[RPBE] Cu diffusion along the Σ11 (113)[1-10] symmetric tilt grain boundary in fcc Rh (remark: the same calculation in r2SCAN missed its lab check): ΔE_sub of Cu relative to the most stable Cu state there = 0.00 eV, E(Cu_Rh + V_Rh pair) − E(most stable Cu state there) = 1.39 eV, energy difference between the Cu interstitial or interstitialcy and the most stable state of Cu there = 2.54 eV